r2SCAN ΔSCF on r2SCAN+rVV10 geometries gives a C atom (bonded to 3 H and Al; one of 2 alike) of intact adsorbed AlMe2Cl on amorphous SiO2 surface at a coverage of 4.1 F atoms per nm² (coverage 0.69 per nm²) (remark: not checked against measurements; one small patch, and a learned potential made the glass; the surface is metastable, as it has a lower form; at best metastable, as a reacted form is lower) a C 1s binding energy shift relative to C bonded to 3 H and Al in gas-phase AlMe2Cl of -0.90 eV, an initial-state contribution to the C 1s core-level shift relative to C bonded to 3 H and Al in gaseous AlMe2Cl of -0.34 eV and a screening contribution to the C 1s CLS relative to gas-phase DMACl (C bonded to 3 H and Al) of -0.56 eV.